When Ge on the Ga site (GeGa) in ScIrGa (Pnma, orthorhombic) (1 in 8) is calculated with hybrid DFT (HSE06), the substitution energy is -0.19 eV.
When Sn₃SiO₈ (P-4m2, tetragonal) is calculated with revPBE0, the calculated band gap is 4.81 eV.